{"formula": "In2O3 in the amorphous phase", "case": "In atom (bonded to 5 O; to 6 O without the defect; 3.03 Å from the defect) at interstitial H (charge -1; as H on metal; nearest metals In at 1.9 Å, In at 2.0 Å, In at 2.9 Å, In at 3.0 Å and In at 3.2 Å)", "xc": "HSE06 on r2SCAN geometries", "remark": "such values missed their lab check, which had only other elements; a learned potential made the glass; usually not the lowest form at this charge; the sign means little, as η is near 1", "quadrupole coupling C_Q of ¹¹⁵In [MHz]": -106}
{"formula": "amorphous oxide with a metal composition of In:Ga:Zn = 10:1:1", "case": "In atom (bonded to 5 O; 2.83 Å from the defect) at an O vacancy holding one H (charge -1; as H on metal; the missing O was bonded to 2 In and 1 Ga; nearest metals Ga at 2.0 Å, In at 2.7 Å, In at 3.0 Å, In at 3.1 Å and In at 3.4 Å)", "xc": "LAK on r2SCAN geometries", "remark": "such values missed their lab check, which had only other elements; a learned potential made the glass; it may ionize in a larger cell; metals trap two of the electrons, and in HSE06 such forms are almost never as stable as charge +1; includes a lasting rearrangement of the glass", "quadrupole coupling C_Q of ¹¹⁵In [MHz]": -182}
{"formula": "amorphous oxide with a metal composition of In:Ga:Zn = 3:1:1", "case": "In atom (bonded to 5 O at 2.05 to 2.31 Å) (the lower in coupling of 2 such), defect-free, quenched sample 2", "xc": "r2SCAN meta-GGA", "remark": "such values missed their lab check, which had only other elements; a learned potential made the glass", "quadrupole coupling C_Q of ¹¹⁵In [MHz]": -254, "field-gradient asymmetry η": 0.70}
{"formula": "amorphous In-Ga oxide (In:Ga = 3:1)", "case": "In atom (bonded to 6 O; 2.77 Å from the defect) at interstitial H (charge -1; as a hydroxyl; nearest metals In at 2.7 Å, In at 2.7 Å, In at 2.7 Å, In at 2.8 Å and In at 2.9 Å)", "xc": "r2SCAN meta-GGA", "remark": "such values missed their lab check, which had only other elements; a learned potential made the glass; it may ionize in a larger cell; metals trap two of the electrons, and in HSE06 such forms are almost never as stable as charge +1; the sign means little, as η is near 1", "quadrupole coupling C_Q of ¹¹⁵In [MHz]": -180, "field-gradient asymmetry η": 0.94}
{"formula": "low-density non-crystalline InGaZnO4 (mass density 5.24 g/cm³)", "case": "In atom (bonded to 5 O; to 4 O without the defect; 3.75 Å from the defect) at an O vacancy holding one H (charge -1; as H on metal; the missing O was bonded to 1 In, 1 Ga and 1 Zn; nearest metals Zn at 1.6 Å, Ga at 2.1 Å, In at 2.7 Å, In at 3.6 Å and In at 3.7 Å)", "xc": "LAK on r2SCAN geometries", "remark": "such values missed their lab check, which had only other elements; a learned potential made the glass; metals trap two of the electrons, and in HSE06 such forms are almost never as stable as charge +1; includes a lasting rearrangement of the glass", "quadrupole coupling C_Q of ¹¹⁵In [MHz]": -157}
{"formula": "In-Zn-O in the amorphous phase (In:Zn at. ratio 2:1)", "case": "In atom (bonded to 5 O; 3.77 Å from the defect) at interstitial H (charge +1; as a hydroxyl; nearest metals Zn at 2.4 Å, In at 2.7 Å, In at 2.7 Å, Zn at 2.8 Å and In at 2.9 Å)", "xc": "r2SCAN meta-GGA", "remark": "such values missed their lab check, which had only other elements; a learned potential made the glass; includes a lasting rearrangement of the glass", "quadrupole coupling C_Q of ¹¹⁵In [MHz]": 234, "field-gradient asymmetry η": 0.46}
{"formula": "In-Zn-O in the amorphous phase (In:Zn at. ratio 1:1)", "case": "In atom (bonded to 5 O; 2.58 Å from the defect) at interstitial H (charge +1; as a hydroxyl; nearest metals Zn at 2.2 Å, Zn at 2.4 Å, Zn at 2.5 Å, In at 2.6 Å and In at 2.7 Å)", "xc": "r2SCAN meta-GGA", "remark": "such values missed their lab check, which had only other elements; a learned potential made the glass; includes a lasting rearrangement of the glass; the sign means little, as η is near 1", "quadrupole coupling C_Q of ¹¹⁵In [MHz]": -203, "field-gradient asymmetry η": 0.94}
{"formula": "amorphous oxide with a metal composition of In:Ga:Zn = 5:1:6", "case": "In atom (bonded to 6 O at 2.12 to 2.26 Å), defect-free, quenched sample 2", "xc": "LAK on r2SCAN geometries", "remark": "such values missed their lab check, which had only other elements; a learned potential made the glass", "quadrupole coupling C_Q of ¹¹⁵In [MHz]": -110}
{"formula": "amorphous In-Ga-Zn oxide (In:Ga:Zn = 2:1:2)", "case": "In atom (bonded to 5 O; 3.50 Å from the defect) at an O vacancy holding two H (charge +2; as one H on metal and a hydroxyl; the missing O was bonded to 2 In, 1 Ga and 1 Zn; nearest metals Zn at 1.9 Å, In at 2.2 Å, Ga at 2.4 Å, In at 2.6 Å and Zn at 3.2 Å)", "xc": "r2SCAN meta-GGA", "remark": "such values missed their lab check, which had only other elements; a learned potential made the glass", "quadrupole coupling C_Q of ¹¹⁵In [MHz]": 307, "field-gradient asymmetry η": 0.46}
{"formula": "amorphous In-Ga oxide (In:Ga = 1:5)", "case": "In atom (bonded to 6 O; 3.97 Å from the defect) at an O vacancy (charge 0; the missing O was bonded to 3 Ga; nearest metals Ga at 1.4 Å, Ga at 1.5 Å, Ga at 2.3 Å, Ga at 2.7 Å and Ga at 3.4 Å)", "xc": "HSE06 on r2SCAN geometries", "remark": "such values missed their lab check, which had only other elements; a learned potential made the glass; includes a lasting rearrangement of the glass", "quadrupole coupling C_Q of ¹¹⁵In [MHz]": -163}
{"formula": "amorphous In-Ga-Zn oxide (In:Ga:Zn = 2:1:1)", "case": "In atom (bonded to 6 O at 2.07 to 2.32 Å), defect-free, quenched sample 3", "xc": "HSE06 on r2SCAN geometries", "remark": "such values missed their lab check, which had only other elements; a learned potential made the glass", "quadrupole coupling C_Q of ¹¹⁵In [MHz]": -223}
{"formula": "amorphous In-Ga-Zn oxide (In:Ga:Zn = 1:1:2)", "case": "In atom (bonded to 5 O at 2.07 to 2.25 Å), defect-free, quenched sample 6", "xc": "r2SCAN meta-GGA", "remark": "such values missed their lab check, which had only other elements; a learned potential made the glass; the sign means little, as η is near 1", "quadrupole coupling C_Q of ¹¹⁵In [MHz]": 212, "field-gradient asymmetry η": 0.97}
{"formula": "amorphous oxide with a metal composition of In:Ga:Zn = 4:2:3", "case": "In atom (bonded to 5 O and 1 H; to 6 O without the defect; 2.34 Å from the defect) at an O vacancy holding one H (charge +1; as H on metal; the missing O was bonded to 3 In and 1 Zn; nearest metals In at 2.1 Å, In at 2.3 Å, Zn at 2.3 Å, In at 2.4 Å and Zn at 3.2 Å)", "xc": "LAK on r2SCAN geometries", "remark": "such values missed their lab check, which had only other elements; a learned potential made the glass", "quadrupole coupling C_Q of ¹¹⁵In [MHz]": -118}
{"formula": "amorphous oxide with a metal composition of In:Ga:Zn = 1:2:1", "case": "In atom (neighbours O at 2.06, 2.07, 2.17 and 2.29 Å; H at 1.77 Å; nearest metal Ga at 3.07 Å; 1.77 Å from the defect) at an O vacancy holding two H (charge 0; as two H on metals; the missing O was bonded to 3 In; nearest metals In at 2.1 Å, In at 2.1 Å, In at 2.1 Å, Ga at 3.2 Å and Zn at 3.7 Å)", "xc": "r2SCAN meta-GGA", "remark": "such values missed their lab check, which had only other elements; a learned potential made the glass", "quadrupole coupling C_Q of ¹¹⁵In [MHz]": -266, "field-gradient asymmetry η": 0.74}
{"formula": "amorphous oxide with a metal composition of In:Ga:Zn = 2:2:1", "case": "In atom (bonded to 5 O; 3.40 Å from the defect) at interstitial H (charge -1; as H on metal; nearest metals In at 1.8 Å, Ga at 1.9 Å, Zn at 3.3 Å, In at 3.4 Å and In at 3.4 Å)", "xc": "r2SCAN meta-GGA", "remark": "such values missed their lab check, which had only other elements; a learned potential made the glass; usually not the lowest form at this charge; includes a lasting rearrangement of the glass", "quadrupole coupling C_Q of ¹¹⁵In [MHz]": -95, "field-gradient asymmetry η": 0.87}
{"formula": "amorphous oxide with a metal composition of In:Ga:Zn = 5:1:3", "case": "In atom (bonded to 5 O; 3.59 Å from the defect) at an O vacancy holding two H (charge 0; as two H on metals; the missing O was bonded to 3 In and 1 Zn; nearest metals In at 2.0 Å, In at 2.5 Å, Zn at 2.5 Å, In at 2.7 Å and In at 2.8 Å)", "xc": "HSE06 on r2SCAN geometries", "remark": "such values missed their lab check, which had only other elements; a learned potential made the glass; includes a lasting rearrangement of the glass", "quadrupole coupling C_Q of ¹¹⁵In [MHz]": -77}